Within r2SCAN meta-GGA, Yb₂Os₂O₇ in Imma is found to have a states at Fermi level with spin-orbit coupling of 0.88 per eV per atom.

Within r2SCAN meta-GGA, Li3Cd2IrO6 in C2/m is found to have a plasma frequency of 1.01 eV, a rms Fermi velocity of 1.87 ×10⁵ m/s, a resistivity times mean free path of 94.5 ×10⁻¹⁶ Ω m², a lowest plasma frequency of 0.05 eV, a highest plasma frequency of 1.43 eV and a resistivity times mean free path along best axis of 48.4 ×10⁻¹⁶ Ω m².

BaOsCl6 in R-3m was studied in r2SCAN+rVV10 shifted to the HSE06 gap, where its refractive index at long wavelengths equals 2.11, its electronic permittivity equals 4.45, its refractive index at 589 nm equals 2.33, its birefringence at long wavelengths equals 0.042, its birefringence at 589 nm equals 0.020 and its onset of direct absorption at 1 per μm equals 1.73 eV.

TlAg₂GaTe₄ in I-4 was studied in r2SCAN+rVV10, where its volume equals 32.3 Å³ per atom.

Within r2SCAN meta-GGA, ScMgZr₄ in P2₁/m is found to have a net moment of 0.00 μB per atom.

Within r2SCAN + SOC, CuMg₂GaS₄ in I-42m is found to have a r2SCAN gap with the coupling of 2.04 eV.

NpBr₄F in I4/m was studied in HSE06 hybrid DFT, where its calculated band gap equals 1.67 eV.

Within r2SCAN meta-GGA, ZrRh₂Cu in P4/mmm is found to have an energy of formation of -0.65 eV per atom.

Within r2SCAN+rVV10, Te2Se in R3m is found to have a calculated least direct gap slope with log volume of 1.79 eV and a hydrostatic bulk modulus of 26.0 GPa.

Within r2SCAN meta-GGA, Ta4C2PS in P-6m2 is found to have a mean Bader charge (Ta) of 1.68 e, a mean Bader charge (C) of -2.01 e, a mean Bader charge (P) of -1.38 e and a mean Bader charge (S) of -1.32 e.

TlCu₂O₂(SeO₄)₂ in C2/m was studied in r2SCAN meta-GGA, where its log moment slope with log volume equals -0.02 and its hydrostatic bulk modulus equals 21.6 GPa.

VRhZn in P4/nmm was studied in r2SCAN meta-GGA, where its energy of formation equals -0.42 eV per atom.

Pr4B4O11F2 in C2/c was studied in r2SCAN meta-GGA, where its nearest neighbours (B–O) equals 1.36 Å, its nearest neighbours (Pr–O) equals 2.40 Å and its nearest neighbours (Pr–F) equals 2.51 Å.

Within r2SCAN+rVV10, BaRhS₂ in Cmcm is found to have a states at the Fermi level per eV per atom of its element (Ba 5d) of 0.079, a states at the Fermi level per eV per atom of its element (Rh 4d) of 1.00 and a states at the Fermi level per eV per atom of its element (S 3p) of 0.35.

Within r2SCAN meta-GGA, Pd₃PtAl₄ in R3 is found to have an absorption of a small sphere in water (400 to 700 nm) of 15 μm²/μm³ and an absorption of a small sphere in water (700 to 1350 nm) of 4.4 μm²/μm³.

Within r2SCAN+U, BaCu(SeO₃)₂ in Pmn2₁ is found to have a magnetisation of 0.074 T.